scalar-relativistic PBE0 run on isolated neutral Ga–Mo diatomic system, lowest-energy state found, with respect to the isolated atoms (remark: not checked against measurements) finished: interaction energy (0.3 Å apart) = 8271.0 eV, interaction energy (0.35 Å apart) = 5571.2 eV, interaction energy (0.4 Å apart) = 3852.6 eV, interaction energy (0.45 Å apart) = 2757.9 eV, interaction energy (0.5 Å apart) = 2036.3 eV, interaction energy (0.6 Å apart) = 1080.1 eV